Calculated properties

PET-OMAD-S (machine-learned potential) run on molybdenum tin carbide Mo2SnC (P-6m2) finished: lowest Γ-point phonon frequency excluding acoustic modes (imaginary reported as negative) = 93.38 1/cm